Calculated properties

Ba2Bi3 (Immm) (r2SCAN structure, axes a < b < c) was studied in r2SCAN + spin-orbit coupling + Boltzmann transport with a constant mean free path (remark: the same calculation in r2SCAN missed its lab check; without dispersion, so weakly bound layers or chains may lie too far apart; a component's sign depends on the scattering that is assumed; so anisotropic that a polycrystal's value can lie far from the mean), where its ordinary RH (B ∥ a, B → 0, 295 K) equals -13.7 ×10⁻¹⁰ m³/C, its 295 K ordinary Hall coeff. (low field, B along b, − for electrons, + for holes) equals 4.32 ×10⁻¹⁰ m³/C, its RH (ordinary, B → 0, B ∥ c, T = 295 K, negative if electron-like) equals 9.96 ×10⁻¹⁰ m³/C and its direction-averaged ordinary low-field Hall coefficient RH at 295 K (negative for electrons) equals 0.200 ×10⁻¹⁰ m³/C.
Within PBE0-D3(BJ)/SMD//B3LYP-D4, the aqueous reaction of the OH⁻ ion with Y(OH)2(H2O)–OSi(OH)3 (a molecular model of yttrium silicate) to cleave the Y–O linkage (microsolvated by 3 additional H2O, c(etchant) = 1 mol/L, bond hydrolysis) (remark: this method missed its lab check; includes the metal's uptake of water; the metal may hold too few waters; forms with a further bridge, which can be much lower, were left out) is found to have a ΔGRC relative to isolated reactants (T = 25 °C) of -47.4 kJ/mol, a transition-state Gibbs energy with respect to the separated reactants (Y–O scission, 25 °C) of -22.9 kJ/mol and a relative Gibbs energy of the post-reaction complex (25 °C, separated reactants as zero) of -27.2 kJ/mol.
Cp(ads) + O(ads) → cyclo[CCHCHCHCH](ads) + OH(ads) on the Ru(10-11) surface was studied in harmonic transition-state theory on RPBE//rev-vdW-DF2, where its log10 of the forward rate coefficient in s⁻¹ per surface site at 200 °C, for unit coverages of the reactants equals -1.3, its log10 of the forward rate coefficient in s⁻¹ per surface site at 300 °C, for unit coverages of the reactants equals 1.3, its log10 of the forward rate coefficient in s⁻¹ per surface site at 400 °C, for unit coverages of the reactants equals 3.1 and its log₁₀(k_−1/s⁻¹), reverse step, per site with θ = 1 for each reacting adsorbate, T = 300 °C equals 6.5.
A C atom (bonded to H and 2 C, and to Ru of the surface) of intact adsorbed NiCp2 on pristine RuAl(110) (surface coverage 1.00 nm⁻²) was studied in r2SCAN+rVV10 (remark: partly dissociated, with a bond stretched by over 18%), where its length of the C–H bond equals 1.09 Å, its length of the C–C bond equals 1.46 Å, its C–Ru(surf) bond length equals 2.26 Å and its vertical distance above the highest heavy atom of the adsorbate-free surface equals 2.3 Å.
Within LAK on r2SCAN geometries, an O atom (bonded to 3 Ga; 3.18 Å from the defect) at an O vacancy holding one H (charge -1; as H on metal; the missing O was bonded to 3 Ga; nearest metals Ga at 1.3 Å, Ga at 1.6 Å, Ga at 2.6 Å, Ga at 3.5 Å and Ga at 3.5 Å) in non-crystalline Ga2O3 (remark: such values missed their lab check; a learned potential made the glass; metals trap two of the electrons, and in HSE06 such forms are almost never as stable as charge +1; the sign means little, as η is near 1) is found to have a C_Q(¹⁷O) of -4.79 MHz.
Within GGA-PBEsol, polar orthorhombic (Pca21) ZrO2 (coherently strained (111) film, +2% biaxial, single ferroelectric domain, 1-axis long, 3-axis parallel to the fluorite-referenced polarization) (remark: not checked against measurements) is found to have a stiffness matrix element C11 of 297 GPa, a stiffness matrix element C22 of 359 GPa, a stiffness matrix element C33 of 357 GPa, a stiffness matrix element C23 of 113 GPa, a stiffness matrix element C13 of 83 GPa and a stiffness matrix element C12 of 108 GPa.
Within transition-state theory on optB88-vdW//r2SCAN+rVV10, the reaction MoO2Cl2 → MoO2Cl* + Cl* at a full inhibitor layer of HCOOH (bound by HCOOH → CHO2* + ½ H2; 5.6 per nm²), less one molecule per cell, on pristine TiN(100) (1.78 nm² periodic slab, gas held at 10 Pa) (remark: not checked against measurements; from a constrained structure, not a true saddle; the product can fall back, so it assumes a further step that takes 1 s; with estimated vibrations) is found to have a log10 of the net rate per site in s⁻¹ at 250 °C, for this reaction in the absence of competing ones of 0.9, a log10 of the net rate per site in s⁻¹ at 400 °C, for this reaction in the absence of competing ones of -0.2 and a log10 of the net rate per site in s⁻¹ at 550 °C, for this reaction in the absence of competing ones of -2.7.
tetragonal (P42/nmc) HfO2 co-doped with La on 6.25% and Al on 6.25% of the cation sites, with compensating vacancies on 3.12% of the O sites (zero pressure, one Hf28La2Al2O62 SQS) was studied in r2SCAN+rVV10 (remark: this method missed its lab check; the tetragonal cell is distorted, and is tetragonal only on average), where its average low-frequency dielectric constant at constant strain equals 25.2, its smallest principal component of the clamped static dielectric tensor equals 22.8, its intermediate principal value of the clamped static dielectric tensor equals 25.6 and its maximum principal static dielectric constant, strain-clamped equals 27.3.